{"compound": "Y2Sc2CdIn11", "space_group": "Cm", "system": "far pair", "method": "LDA", "density of states within about 0.4 eV of the Fermi energy [states/eV per atom]": 0.444}
{"compound": "GaYGe", "space_group": "P3m1", "method": "LDA", "density of states within about 0.4 eV of the Fermi energy [states/eV per atom]": 0.207}